| crystal | case | theory | remark | result |
|---|---|---|---|---|
| hydroxylated monoclinic HfO2(-111) surface (2.3 terminal OH/nm², 2.3 bridging OH/nm²) | C atom (in C9H17HfN2O3; bonded to H, 2 C and Hf; C-C 1.42 to 1.52 Å, C-Hf 2.43 Å; one of 2 alike) of the adsorbed product of the step O-Hf(C5H5)(NMe2)2* + O3 → O-Hf(NMe2)2(C5H5O3)* (earlier: HfCp(NMe2)3 binds at O-H and loses NMe2 as HNMe2), adsorbed at a surface density of 0.76 × 10¹⁴ per cm² | r2SCAN ΔSCF on r2SCAN+rVV10 geometries | not checked against measurements; the product may have lower forms | initial-state part of the C 1s shift (relative to C bonded to H, 2 C and Hf in gaseous HfCp(NMe2)3) -0.12 eV |
| α-cristobalite SiO2(101) with 2.4 OSiMe3 and 2.4 OH per nm² | C atom (in COS; bonded to O and S, and to C of the surface) of reacted COS (turned into C2H3OS (with CH3 from the slab, on Si)), coverage 0.61 per nm² | r2SCAN ΔSCF on r2SCAN+rVV10 geometries | not checked against measurements; one of several forms of this termination; other products may be lower | initial-state C 1s binding-energy shift referenced to C with O and S neighbors in gas-phase COS -1.00 eV |
| ZnO(10-10) (wurtzite), fluorinated, 11.9 F per square nanometre | C atom (bonded to H and 2 O) of intact adsorbed HCOOH, adsorbed at a surface density of 0.75 × 10¹⁴ per cm² | r2SCAN ΔSCF on r2SCAN+rVV10 geometries | not checked against measurements; the surface is metastable, as it has a lower form; at best metastable, as a reacted form is lower | C 1s initial-state CLS relative to the C bonded to H and 2 O in the free HCOOH molecule 1.81 eV |
| 4H-silicon carbide | H(i)–Ti(Si) pair, 4H polytype, charge +1, on the Si site with 4 C at 1.88 to 1.89 Å, atom: C with 1 H at 1.08 Å and 3 Si at 1.87 Å, 1.1 Å from the defect | r2SCAN ΔSCF | such values missed their lab check | C 1s initial-state CLS vs. the equivalent site in defect-free bulk 0.69 eV; ΔEB(C 1s) due to final-state effects (vs. the same site in the pristine host) 0.14 eV |